DFT results

* Cs4AmO5 (space group I4, No. 79): r²SCAN maximum sphere-projected spin moment 3.09 μ_B